We ran LAK on r2SCAN geometries on a Ga atom (neighbours O at 1.81, 1.83 and 1.88 Å; nearest metal Zn at 2.96 Å; 2.09 Å from the defect) with the most spin in its sphere at interstitial H (charge 0; as a hydroxyl; nearest metals Ga at 2.1 Å, Ga at 2.4 Å, Zn at 2.4 Å, Ga at 2.6 Å and Ga at 3.3 Å) in amorphous In-Ga-Zn oxide (In:Ga:Zn = 1:4:1) (remark: a learned potential made the glass; it may ionize in a larger cell; this form is never the stable one in HSE06) and found that its s contribution to the local spin moment in the PAW sphere is 0.112 electrons, its p-electron spin moment of the atom within its PAW sphere is 0.113 electrons and its nd↑ − nd↓ in the atom's PAW sphere is 0.011 electrons. We ran binary-encounter-Bethe (BEB) theory on Hartree-Fock orbitals with an ωB97M-V threshold on gaseous TeMe(NCO) (name: (isocyanato)(methyl)tellurium) (remark: not checked against measurements) and found that its total cross section for ionization by electron impact at 70 eV is 11.6 Å², its total cross section for ionization by electron impact at 100 eV is 11.2 Å², its total cross section for ionization by electron impact at 200 eV is 8.90 Å², its total cross section for ionization by electron impact at 500 eV is 5.23 Å² and its total cross section for ionization by electron impact at 1000 eV is 3.17 Å². When the gas-phase ion-pair formation e⁻ + AsH2(vinyl) → AsH2⁻ + C2H3⁺ + e⁻ is calculated with B2GP-PLYP-D3(BJ)//ωB97X-D3(BJ) (remark: not checked against measurements), the thermochemical threshold Eth(0 K) is 10.47 eV. When the 24 In atoms in low-density a-InGaZnO4 (ρ = 5.53 g/cm³) (non-defective cell, melt-quench realization 1) is calculated with HSE06 on r2SCAN geometries (remark: such values missed their lab check, which had only other elements; a learned potential made the glass), the site-averaged absolute value of C_Q for ¹¹⁵In (all In sites) is 216 MHz, the mean absolute ¹¹⁵In C_Q of the 11 InO5 sites is 239 MHz and the mean absolute ¹¹⁵In C_Q of the 13 InO6 sites is 197 MHz. When one impact of a neutral 35 eV Ar atom on amorphous SiO2 (1.4 free OH nm⁻²) (incident along the normal, aimed at a point 0.1 Å from the highest Si atom, on a line that passes 1.28 Å from O at the top and 1.96 Å from H 0.1 Å above the top, slab at 0 K, depths below the host's highest atom, negative above it) is calculated with r2SCAN molecular dynamics (remark: one trajectory, not a mean; a learned potential made the glass), the distance between the projectile and the closest atom at time 39.8 fs is 2.11 Å, the distance between the projectile and the closest atom at time 56.2 fs is 2.73 Å, the distance between the projectile and the closest atom at time 71 fs is 3.47 Å and the distance between the projectile and the closest atom at time 86 fs is 3.65 Å. When a (Sc_Al)₂ complex at the 180° domain wall lying in the (11-20) plane of wurtzite AlN (armchair-type inversion boundary, defect complex of charge 0 at fractional coordinates (0.333, 0.667, 0) and (-0.667, -0.333, 0) of the nonpolar parent phase, one per 107 Å² of wall, flat-wall motion imposed) is calculated with r2SCAN on r2SCAN+rVV10 geometries (remark: not checked against measurements), the overall energy barrier for the domain wall to pass the defect, easier direction is 2.179 eV, the overall energy barrier for the domain wall to pass the defect, harder direction is 2.179 eV and the intrinsic domain-wall motion barrier (no defect) for the same wall area is 2.048 eV. When a C atom (bonded to 2 H, C and Al) of intact adsorbed AlEt3 on adsorbate-free Ir (111) facet (adsorbate coverage of 0.98 per nm²) is calculated with r2SCAN ΔSCF on r2SCAN+rVV10 geometries (remark: not checked against measurements; partly dissociated, with a bond stretched by over 18%), the core-level C 1s binding-energy shift (relative to C bonded to 2 H, C and Al in gaseous AlEt3, after adding the adsorbate-free surface's work function) is -0.50 eV, the initial-state part of the C 1s shift (relative to C bonded to 2 H, C and Al in gaseous AlEt3, after adding the adsorbate-free surface's work function) is 1.36 eV and the final-state (screening) part of the C 1s shift (relative to C bonded to 2 H, C and Al in gaseous AlEt3, after adding the adsorbate-free surface's work function) is -1.86 eV. When the reaction Hf(NO3)4 → Hf(NO3)3* + NO3* on hydroxylated monoclinic ZrO2(-111) with 4.5 bridging OH nm⁻² (in-plane cell area 1.33 nm², pressure of the gas 10 Pa) is calculated with transition-state theory on rev-vdW-DF2//r2SCAN+rVV10 (remark: this method missed its lab check on sticking probabilities; a higher saddle may lie on the way), the log10(k_rev/s⁻¹) at 250 °C is 8.5.